AlInN$_6$Sc$_4$ (C2/m) by GGA-PBE (remark: doubtful: it includes the strain energy of another functional's geometry) → E$_{form}$ -1.59 eV atom⁻¹
wurtzite aluminium phosphide by MACE-MPA-0 (machine-learned potential) → shear sound speed (polycrystalline) 4.313 km s⁻¹, θ$_D$ from the mean sound velocity 521.4 K [expt.: AlP (F-43m): Debye temperature = 687 K (300 K)]